Calculated properties

bare Ru(0001) surface, C atom (in C5O5W; bonded to O and W, and to Ru of the surface) of reacted W(CO)6 (split into C5O5W (on Ru) and CO (on Ru)), 0.99 nm⁻² coverage by r2SCAN+rVV10 (remark: other products may be lower) → C-O bond distance 1.21 Å, C-W bond distance 2.09 Å, C–Ru bond length to the surface 2.06 Å, z − z(top heavy atom of the adsorbate-free surface) 1.9 Å
clean TiN(100) surface, C atom (bonded to O and 2 C) of intact adsorbed acetylacetone (enol), 0.86 nm⁻² coverage by r2SCAN+rVV10 → C-O bond distance 1.35 Å, shortest C–C bond length 1.37 Å, longest C–C bond length 1.50 Å, z − z(top heavy atom of the adsorbate-free surface) 2.4 Å
hydroxylated α-Al2O3(0001), with 15.3 bridging OH per nm², C atom (in C12H27HfO3; bonded to O and 3 C; one of 3 alike) of the adsorbed product of the step O-H* + Hf(OtBu)4 → O-Hf(OtBu)3* + tBuOH, coverage 0.73 per nm² by r2SCAN+rVV10 (remark: the product may have lower forms) → C-O bond distance 1.42 Å, shortest C–C bond length 1.52 Å, longest C–C bond length 1.53 Å, z − z(top heavy atom of the adsorbate-free surface) 3.4 Å
alpha-quartz SiO2 in P3221, B on Si's site next to C on Si's site, charge 0, C1 symmetry by PBEsol at r2SCAN's lattice → minimum C-O bond distance at the defect site 1.208 Å, average B–O bond length over 3 bonds to the defect B 1.372 Å
monoclinic HfO2 in P21/c, C on O's site next to Nb on Hf's site, charge +2, at a 3-fold site of O, C1 symmetry by r2SCAN → C–O bond length at the defect 1.415 Å, total spin magnetic moment 1 Bohr magnetons
bare Cu(111) surface, C atom (in CO; bonded to O, and to Cu of the surface) of reacted Cr(CO)6 (split into C5CrO5 (on Cu) and CO (on Cu)), 1.14 nm⁻² coverage by r2SCAN+rVV10 (remark: other products may be lower) → C-O bond distance 1.14 Å, C–Cu bond length to the surface 1.84 Å, z − z(top heavy atom of the adsorbate-free surface) 1.9 Å
clean NiAl(110) surface, C atom (bonded to O and Ni; one of 2 alike) of intact adsorbed Ni(CO)4, 1.08 nm⁻² coverage by r2SCAN+rVV10 (remark: partly dissociated, with a bond stretched by over 18%; at best metastable, as a reacted form is lower) → C-O bond distance 1.14 Å, C-Ni bond distance 1.80 Å, z − z(top heavy atom of the adsorbate-free surface) 2.9 Å
clean (-111) face of ZrO2 in the monoclinic phase, C atom (bonded to O and 2 C) of intact adsorbed hexafluoroacetylacetone (enol), 0.75 nm⁻² coverage by r2SCAN+rVV10 (remark: at best metastable, as a reacted form is lower) → C-O bond distance 1.30 Å, shortest C–C bond length 1.35 Å, longest C–C bond length 1.52 Å, z − z(top heavy atom of the adsorbate-free surface) 1.7 Å